When tricarbonyl(trimethylenemethane)ruthenium adsorbed on a full inhibitor layer of acetic acid (bound by AcOH + OH* → C2H3O2* + H2O; 4.1 per nm²), less one molecule per cell, on amorphous MoO3 with 4.1 OH per nm² (a model of molybdenum's native oxide) (1.46 nm² cell) is calculated with optB88-vdW//r²SCAN+rVV10 (remark: not checked against measurements; a structure isn't fully relaxed; one patch of a glass that a learned potential made; the reference layer relaxed to a lower form), the molecular adsorption energy, E(surface + molecule) − E(surface) − E(molecule) is -0.71 eV.
We ran transition-state theory on PBE0-D3(BJ) on the gas-phase reaction Se(OEt)2 + H2O → Se(OH)(OEt) + EtOH (remark: not checked against measurements; the barrier from the reactants' complex may be much higher) and found that its log10(k<sub>obs</sub>/s⁻¹) under pseudo-first-order conditions, 100 Pa co-reactant, 200 °C is -10.5, its log10(k<sub>obs</sub>/s⁻¹) under pseudo-first-order conditions, 100 Pa co-reactant, 300 °C is -8.3 and its log10(k<sub>obs</sub>/s⁻¹) under pseudo-first-order conditions, 100 Pa co-reactant, 400 °C is -6.7.
We ran r²SCAN+rVV10 on rocksalt-structured Al<sub>0.67</sub>Sc<sub>0.33</sub>N with substitutional B at a cation fraction of 16.7% (σ = 0, single SQS configuration, Al<sub>24</sub>Sc<sub>16</sub>B<sub>8</sub>N<sub>48</sub>) (remark: this method missed its lab check) and found that its ΔE vs. wurtzite (B4) is 121.0 meV per formula unit.
When an isolated neutral Ni–Pt atom pair (Φ = V/V<sub>C</sub>, with V<sub>C</sub> the bare-nucleus Coulomb repulsion, lowest electronic state found) is calculated with scalar-relativistic r²SCAN (remark: not checked against measurements; lacks spin-orbit coupling, which matters here), the screening function at an interatomic distance of 1.6 Å is 0.000262, the screening function at an interatomic distance of 1.8 Å is -4.78e-05 and the screening function at an interatomic distance of 2 Å is -0.000182.